1. an O vacancy with added Cl near the interface of amorphous La2O3 on amorphous SiO2, 1.8 Å into the amorphous La2O3 from interface 1: DFT-HSE06 (remark: one site in one model; this method missed its lab check) isotropic hyperfine coupling constant A<sub>iso</sub> of the 139La nucleus with the most spin density, charge state 0 252.3 MHz